First-principles data

According to r2SCAN, an In atom (neighbours O at 2.10, 2.14, 2.16, 2.18 and 2.18 Å; nearest metal Ga at 3.36 Å; 3.1 Å from the defect) at interstitial H (charge 0; as H on metal; nearest metals In at 2.3 Å, Ga at 3.1 Å, In at 3.1 Å, Zn at 3.2 Å and In at 3.2 Å) in amorphous InGaZnO4 of low density (5.24 g/cm³) (remark: a learned potential made the glass; this form is never the stable one in HSE06) has a Ns↑ − Ns↓ in the atom's PAW sphere of -0.002 electrons, a spin-up minus spin-down p occupancy of the atom's PAW sphere of -0.002 electrons and a net spin of d character in the atom's projector augmented-wave sphere of 0.000 electrons.